Calculated properties

Calculations on a zirconium vacancy defect (Vac_{Zr}) in ZrSiO₄ (space group I4₁/amd, tetragonal) (charge -3, spin 1/2, about Cs symmetry, nucleus: O with 1 Si at 1.69 Å and 1 Zr at 2.37 Å, with the most spin) with HSE06 (remark: this charge is never the stable one; the state is in doubt) yield an isotropic hyperfine parameter a for ¹⁷O of -38.8 MHz, a uniaxial hyperfine constant b of the oxygen-17 nucleus (A∥ = a + 2b) of -130 MHz, an electric quadrupole interaction constant eQV_zz/h of O-17 of -14.8 MHz, an asymmetry parameter of the electric-field-gradient (EFG) tensor of 0.35, a Voronoi spin population of the atom of 0.888 electrons and a PAW-sphere s spin population of the atom of 0.011 electrons.

Calculations on an aluminum substitutional on titanium (Al_{Ti}) in rutile (TiO₂) (charge +1, spin 1, about Cs symmetry, nucleus: O with 3 Ti at 1.95 to 1.96 Å, 2.73 Å from the atom with the most spin, mean of 4 alike) with HSE06 yield an isotropic hyperfine parameter a for ¹⁷O of -1.64 MHz, a uniaxial hyperfine constant b of the oxygen-17 nucleus (A∥ = a + 2b) of -1.84 MHz, an electric quadrupole interaction constant eQV_zz/h of O-17 of 1.72 MHz, an asymmetry parameter of the electric-field-gradient (EFG) tensor of 0.74, a Voronoi spin population of the atom of 0.019 electrons and a PAW-sphere s spin population of the atom of 0.001 electrons.

Calculations on the gold interstitial (Auᵢ) in α-quartz SiO₂ (space group P3₂21, trigonal) (charge 0, spin 1/2, about C1 symmetry, nucleus: O with 2 Si at 1.62 to 1.63 Å, 2.65 Å from the atom with the most spin) with DD-PBE0 on HSE06 geometries (remark: this charge is never the stable one) yield an isotropic hyperfine parameter a for ¹⁷O of -16.6 MHz, a uniaxial hyperfine constant b of the oxygen-17 nucleus (A∥ = a + 2b) of -2.06 MHz, an electric quadrupole interaction constant eQV_zz/h of O-17 of -5.67 MHz and a Voronoi spin population of the atom of 0.019 electrons.

Calculations on the tungsten interstitial (Wᵢ) in baddeleyite-type HfO₂ (charge -3, spin 1/2, about C1 symmetry, nucleus: O with 4 Hf at 2.18 to 2.29 Å and 1 W at 2.23 Å, 2.23 Å from the atom with the most spin) with r2SCAN on HSE06 geometries (remark: this charge is never the stable one; in a test radical the isotropic part was over 25% off the all-electron value) yield an isotropic hyperfine parameter a for ¹⁷O of -46.6 MHz and a uniaxial hyperfine constant b of the oxygen-17 nucleus (A∥ = a + 2b) of -4.22 MHz.

Calculations on Ti on Hf's site in HfZrO4 (space group Pc) (polar orthorhombic phase, Hf and Zr in alternate (001) planes, charge +1, spin 1/2, about C1 symmetry, nucleus: O with 1 Hf at 2.13 Å, 1 Ti at 2.14 Å, 1 O at 2.29 Å and 1 Zr at 2.29 Å, with the most spin) with DD-PBE0 on HSE06 geometries (remark: a lower, rearranged state exists) yield an isotropic hyperfine parameter a for ¹⁷O of -53.7 MHz, a uniaxial hyperfine constant b of the oxygen-17 nucleus (A∥ = a + 2b) of -91.8 MHz, an electric quadrupole interaction constant eQV_zz/h of O-17 of -9.04 MHz and a Voronoi spin population of the atom of 0.588 electrons.

With HSE06, we obtain for N on O's site in HfSiO4 (space group I41/amd) (charge +3, spin 1, about C1 symmetry, nucleus: O with 1 Si at 1.63 Å and 2 Hf at 2.15 to 2.22 Å, 2.92 Å from the atom with the most spin) (remark: this charge is never the stable one; a lower, rearranged state exists) an isotropic hyperfine parameter a for ¹⁷O of -2.14 MHz, a uniaxial hyperfine constant b of the oxygen-17 nucleus (A∥ = a + 2b) of -1.48 MHz, an electric quadrupole interaction constant eQV_zz/h of O-17 of -2.53 MHz, an asymmetry parameter of the electric-field-gradient (EFG) tensor of 0.88, a Voronoi spin population of the atom of 0.015 electrons and a PAW-sphere s spin population of the atom of 0.001 electrons.

Calculations on a silicon substitutional on gallium adjacent to the fluorine interstitial (Si_{Ga}–Fᵢ) in InGaZnO₄ (space group P2/m, monoclinic) (Ga and Zn ordered in rows, charge +1, spin 1/2, about C1 symmetry, nucleus: O with 1 Ga at 1.82 Å and 1 Zn at 2.00 Å, with the most spin) with PBEsol on HSE06 geometries (remark: a lower, rearranged state exists) yield an isotropic hyperfine parameter a for ¹⁷O of -26.7 MHz, a uniaxial hyperfine constant b of the oxygen-17 nucleus (A∥ = a + 2b) of -79.6 MHz, an electric quadrupole interaction constant eQV_zz/h of O-17 of -7.06 MHz and a Voronoi spin population of the atom of 0.504 electrons.

With r2SCAN on HSE06 geometries, we obtain for a vacancy of O in monoclinic ZrO2 (space group P21/c) (charge -1, spin 1/2, on the O site with 4 Zr at a mean 2.21 Å, about C1 symmetry, nucleus: O with 3 Zr at 2.05 to 2.14 Å, 5.2 Å from the atom with the most spin) (remark: in a test radical the isotropic part was over 25% off the all-electron value) an isotropic hyperfine parameter a for ¹⁷O of -6.42 MHz and a uniaxial hyperfine constant b of the oxygen-17 nucleus (A∥ = a + 2b) of -0.62 MHz.

Calculations on a carbon substitutional on oxygen adjacent to an oxygen vacancy defect (C_{O}–Vac_{O}) in α-Al₂O₃ (space group R3̄c, rhombohedral) (charge -1, spin 1/2, about C1 symmetry, nucleus: O with 4 Al at 1.86 to 1.97 Å, 1.97 Å from the atom with the most spin) with DD-PBE0 on HSE06 geometries yield an isotropic hyperfine parameter a for ¹⁷O of -22.2 MHz, a uniaxial hyperfine constant b of the oxygen-17 nucleus (A∥ = a + 2b) of -4.35 MHz, an electric quadrupole interaction constant eQV_zz/h of O-17 of 2.11 MHz and a Voronoi spin population of the atom of 0.035 electrons.

With r2SCAN on HSE06 geometries, we obtain for an arsenic substitutional on zinc (As_{Zn}) in wurtzite ZnO (space group P6₃mc, hexagonal) (charge +2, spin 1/2, about C3v symmetry, nucleus: O with 1 As at 1.79 Å and 3 Zn at 2.16 Å, 1.79 Å from the atom with the most spin) (remark: this charge is never the stable one; in a test radical the isotropic part was over 25% off the all-electron value) an isotropic hyperfine parameter a for ¹⁷O of -73.3 MHz and a uniaxial hyperfine constant b of the oxygen-17 nucleus (A∥ = a + 2b) of -9.88 MHz.

With r2SCAN on HSE06 geometries, we obtain for a fluorine substitutional on oxygen adjacent to a germanium vacancy defect (F_{O}–Vac_{Ge}) in argutite (GeO₂) (charge -2, spin 1/2, about Cs symmetry, nucleus: O with 2 Ge at 1.77 to 1.78 Å, 2.79 Å from the atom with the most spin, mean of 2 alike) (remark: in a test radical the isotropic part was over 25% off the all-electron value) an isotropic hyperfine parameter a for ¹⁷O of -10.4 MHz and a uniaxial hyperfine constant b of the oxygen-17 nucleus (A∥ = a + 2b) of -6.28 MHz.